First-principles data

(01-12)-oriented Sn2ZnCa4 surface (space group R-3m), terminated by a half-occupied layer of Zn over 2 Ca by r2SCAN => tensile surface stress averaged over directions 0.8 N/m
(011)-oriented monoclinic SnK2Cl6 surface, terminated by KCl over 4 Cl by r2SCAN+rVV10 => tensile surface stress averaged over directions 0.0 N/m
(210)-oriented RuNbP surface (space group Pnma), terminated by P over Nb by r2SCAN => tensile surface stress averaged over directions 2.9 N/m
(10-11)-oriented CuNi3 surface (space group R-3m), terminated by a half-occupied layer of Cu over Ni by r2SCAN => tensile surface stress averaged over directions 1.6 N/m
(100)-oriented MoNb9O25 surface (space group C2), terminated by a half-occupied layer of O over NbO by r2SCAN+U => tensile surface stress averaged over directions 1.7 N/m
(001)-oriented Co2Ge surface (space group Pnma), terminated by Co over Ge by r2SCAN => tensile surface stress averaged over directions 2.6 N/m
(10-14)-oriented SnZnSm surface (space group P6_3/mmc), terminated by Zn over Sn, Sn, Zn and 4 Sm by r2SCAN => tensile surface stress averaged over directions 1.1 N/m
(021)-oriented CoC4N2H4Cl2 surface (space group Cmmm), terminated by 0.5 Cl (out of C2Cl) over 2 H, C2Cl0.5 (out of C2Cl) and CoN2 by r2SCAN+rVV10 => tensile surface stress averaged over directions 0.2 N/m